Simulation summary

| Formula | Symmetry | System | Functional | Remark | Formation energy at +2% (001) biaxial strain relative to the unstrained crystal, charge state +1, Fermi level at the valence band maximum [meV] |
|---|---|---|---|---|---|
| 4H-SiC | P63mc | O on C's site next to S on C's site, in its lowest form at each charge | hybrid DFT (HSE06) | a charge isn't stable at this strain; not checked against measurements | -571 |
| α-Al2O3 | R-3c | C on O's site next to C on O's site, in its lowest form at each charge | hybrid DFT (HSE06) | the supercell may bias an open shell's anisotropy; it may have changed its form; not checked against measurements | -421 |